Calculated properties

Q: What does r²SCAN+rVV10 give for S adsorbed on clean ZrN(100), coverage 7.2 nm⁻² (0.84 nm² cell) (remark: a rebuilt layer, which a real surface needn't reach; the slab may be too thin)?
A: The mean net atomic charge (Bader) before modification, surface Zr that gains 1 added S neighbors is 1.99 e, the average Bader charge on surface Zr atoms with 1 added S, after surface modification is 2.33 e, the mean interatomic distance, prior to modification, along the Zr–N back bonds that stay intact, for surface Zr binding 1 added S is 2.268 angstrom and the final mean length of surviving Zr–N back bonds at surface Zr coordinated by 1 added S is 2.258 angstrom.

Q: What does r²SCAN+rVV10 give for OH/H-terminated GaN(10-10) (OH on every top Ga, H on every top N) with 1.0 HF nm⁻² adsorbed (0.99 nm² cell) (remark: a rebuilt layer, which a real surface needn't reach)?
A: The average Bader atomic charge before the modification, for lifted surface N bonded to 1 of the added H is -1.51 e and the mean Bader charge on the modified surface, lifted N bonded to 1 added H is -1.12 e.